MnPdCuIn (F-43m, No. 216)
functional: r2SCAN
net spin moment: 1.07 Bohr magnetons per atom

Eu₂TiO₃Br (P4/nmm, No. 129)
functional: PBE
net spin moment: 0.13 Bohr magnetons per atom

FeNiBe₆ (Pmmm, No. 47)
functional: r2SCAN
net spin moment: 0.00 Bohr magnetons per atom

TaReTe₂ (P-6, No. 174)
functional: r2SCAN+rVV10
net spin moment: 0.00 Bohr magnetons per atom